First-principles data

HfTi$_{2}$N (Cmmm), chromium substitutional on titanium (Cr$_\text{Ti}$), on 1 of 18 sublattice sites by HSEsol -> density of states within about 0.4 eV of the Fermi energy 0.319 states/eV per atom
ZrS (P4/nmm), lead substitutional on zirconium (Pb$_\text{Zr}$), on 1 of 16 sublattice sites by OFR2 -> ΔE$_{sub}$ 3.24 eV
RuBiPb (Fdd2) by WC (remark: doubtful: the cell and its end members may not have kept one structure) -> ΔH$_{mix}$ relative to RuBi$_{2}$ (Pnnm) and RuPb$_{2}$ (Pnnm) 42.57 meV/atom
(010) K$_{2}$CuNbSe$_{4}$ surface (Fddd), 13.4 Å thin film by HISS -> calculated E$_{g}$^dir 2.533 eV
(100) ordered Cd$_{0.4}$Zn$_{0.6}$S$_{0.8}$Se$_{0.2}$ surface (I$\bar{4}$m2), 3.9 Å thin film by N12 -> calculated E$_{g}$^dir 2.463 eV
CrSnO$_{2}$ (P6$_{3}$/mmc), copper substitutional on chromium (Cu$_\text{Cr}$), on 1 of 8 sublattice sites by r²SCAN -> maximum local spin moment 2.628 μ_B
HfIrSb (P$\bar{4}$2m) by LDA -> enthalpy of formation -0.67 eV per atom
MnTe (I-4m2), Sb substituting for Te, 1 in 16 by vdW-DF-C09 (remark: doubtful: it includes the strain energy of another functional's geometry) -> ΔE$_{sub}$ 1.65 eV
(100) BaRu$_{2}$O$_{6}$ surface (Pbam), 9.0 Å thin film by HSE -> density of states within about 0.2 eV of the Fermi energy 0.220 states/eV per atom
(100) BaZnAl$_{3}$ surface (I$\bar{4}$m2), 8.9 Å thin film by MACE-MPA-0 (machine-learned potential) -> E$_{surf}$ 0.72 J/m²
B2 PdCu (Pm$\bar{3}$m), germanium substitutional on palladium (Ge$_\text{Pd}$), on 1 of 16 sublattice sites by GGA-PBEsol (remark: doubtful) -> density of states within about 0.4 eV of the Fermi energy 0.682 states/eV per atom
MoCoNi2Si5 (Imm2), (100) surface, 7.6 Å film by r²SCAN -> mean nearest-neighbour distance 2.309 Å, film thickness t from the outermost nuclear positions 5.895 Å, smallest interatomic separation 2.243 Å